* non-crystalline InGaZnO4, Ga atom (with a share of the trapped electrons; neighbours O at 1.82, 1.87 and 1.94 Å; nearest metal In at 2.57 Å; 2.69 Å from the defect) at an O vacancy holding one H (charge -1; as H on metal; the missing O was bonded to 1 In, 1 Ga and 2 Zn; nearest metals Zn at 1.9 Å, Zn at 2.1 Å, In at 2.7 Å, Ga at 2.7 Å and Zn at 3.1 Å): r2SCAN (remark: a learned potential made the glass; metals trap two of the electrons, and in HSE06 such forms are almost never as stable as charge +1) change in atomic-sphere s occupancy Δns (same atom, with the defect minus without) 0.07